Calculated properties

Calculations on orthorhombic NbPd2 (Immm) with LDA yield a formation energy from the elements of -0.48 eV per atom.